Crystal & Symmetry & System & Functional & Remark & Result \\
\hline
bare W(110) & - & full inhibitor layer of CF3C2H4SH (bound by CF3C2H4SH → C3H4SF3* + ½ H2), 1.48 nm² cell, 6.1 molecules per nm² & r²SCAN+rVV10 & its electronic state is in doubt & work function 5.39 eV \\
NH$_2$* adlayer on C49-TiSi$_2$(021) (Si termination, a < c < b) & - & 1.36 nm² cell & rev-vdW-DF2 & the surface itself rearranges & work function (14.7 per nm²) 2.27 eV; mean Bader charge per adsorbate (14.7 per nm²) -0.77 e \\
an adlayer of ScCp on Sc/Si-terminated ScSi(010) (axes c < a < b) & - & 1.6 nm² cell & rev-vdW-DF2 & - & work function (0.6 per nm²) 3.01 eV; mean Bader charge per adsorbate (0.6 per nm²) 0.05 e; work function (2.5 per nm²) 3.28 eV; work function (3.1 per nm²) 3.15 eV; work function (3.8 per nm²) 2.88 eV; work function (4.4 per nm²) 3.11 eV \\
adlayer of N(CH3)3 on Al-terminated D023-ZrAl3(110) & - & 1.47 nm² cell & rev-vdW-DF2 & - & work function (2.7 per nm²) 2.17 eV; mean Bader charge per adsorbate (2.7 per nm²) -0.16 e \\
adsorbed N(CH$_3$)$_2$ layer on Si-terminated h-MoSi$_2$(10-11) & - & 1.07 nm² cell & rev-vdW-DF2 & - & work function (0.9 per nm²) 4.14 eV; mean Bader charge per adsorbate (0.9 per nm²) -0.76 e; work function (1.9 per nm²) 3.65 eV; mean Bader charge per adsorbate (1.9 per nm²) -0.75 e; work function (2.8 per nm²) 3.25 eV; mean Bader charge per adsorbate (2.8 per nm²) -0.77 e \\
CHC/TiN(100), N/Ti-terminated surface & - & 1.07 nm² cell & rev-vdW-DF2 & at best metastable in rev-vdW-DF2; a forced packing, past saturation & work function (11.2 per nm²) 3.46 eV; mean Bader charge per adsorbate (11.2 per nm²) -0.43 e \\
initially unpassivated ruthenium (0001) surface with oxygen adsorbed to an areal density of 15.9 atoms/nm² & - & 0.76 nm² cell & RPBE//r²SCAN+rVV10 & r2SCAN+rVV10 missed its lab check on level shifts & work function 6.03 eV; change in work function from the unmodified surface 1.24 eV \\
Rh & Fm-3m & free-standing 0.66 nm thick (111) film, 3 atomic layers, with 8 Cl atoms/nm² adsorbed in an ordered layer on the top face & PBEsol on rescaled r²SCAN geometries & this method missed its lab check on elements' work functions & work function (mean of the top and bottom faces) 5.12 eV \\
initially bare NiSi(010), in the setting Pnma, whose b is the shortest axis, after adsorbing 7.1 Br per nm² & - & 1.13 nm² cell & r²SCAN+rVV10 & a rebuilt layer, which a real surface needn't reach; the starting surface has a lower form & work function 5.13 eV; change in work function from the unmodified surface 0.34 eV \\
rhodium aluminide & No. 221 & freestanding 0.82-nm-diameter nanowire oriented along the [100] direction, 12 atoms per repeat, as Al6Rh6 & r²SCAN & this method missed its lab check on elements' work functions & work function 4.23 eV \\
adlayer of dmap on Si-terminated NiSi2(111) & - & 1.15 nm² cell, dmap: 1-dimethylamino-2-propoxide & rev-vdW-DF2 & - & work function (3.5 per nm²) 3.38 eV; mean Bader charge per adsorbate (3.5 per nm²) -0.83 e; work function (4.3 per nm²) 3.29 eV; mean Bader charge per adsorbate (4.3 per nm²) -0.83 e; work function (5.2 per nm²) 3.55 eV; mean Bader charge per adsorbate (5.2 per nm²) -0.81 e \\
pseudomorphic Zn on Rh(111) & - & 1 monolayer & r²SCAN+rVV10 & the slab's magnetism may be an artefact & work function 4.62 eV; shortest distance from the first layer to substrate Rh 2.62 Å; Bader charge per atom of the first layer 0.17 e; magnitude of the top layer's Hirshfeld spin moment per atom 0.00 μB \\
copper & No. 225 & freestanding 0.72 nm thick membrane with (100) surface orientation, made, 4 atomic layers & RPBE on rescaled r²SCAN geometries & this method missed its lab check on elements' work functions & work function 4.31 eV \\
CN/CoAl(110), Al/Co-terminated surface & - & 0.91 nm² cell & rev-vdW-DF2 & the surface itself rearranges; at best metastable in rev-vdW-DF2 & work function (7.7 per nm²) 5.67 eV; mean Bader charge per adsorbate (7.7 per nm²) -1.21 e; work function (9.9 per nm²) 7.43 eV; mean Bader charge per adsorbate (9.9 per nm²) -1.00 e \\
an adlayer of MoCp on Mo(321) & - & 1.67 nm² cell & rev-vdW-DF2 & - & work function (0.6 per nm²) 4.23 eV; mean Bader charge per adsorbate (0.6 per nm²) -0.04 e; work function (1.2 per nm²) 3.95 eV; mean Bader charge per adsorbate (1.2 per nm²) -0.15 e; work function (1.8 per nm²) 3.86 eV; mean Bader charge per adsorbate (1.8 per nm²) -0.14 e \\
Ta & Im-3m & free-standing 0.44 nm diameter [110] nanowire, 4 atoms per repeat & r²SCAN & this method missed its lab check on elements' work functions; magnetic here, unlike the bulk, perhaps spuriously & work function 3.50 eV \\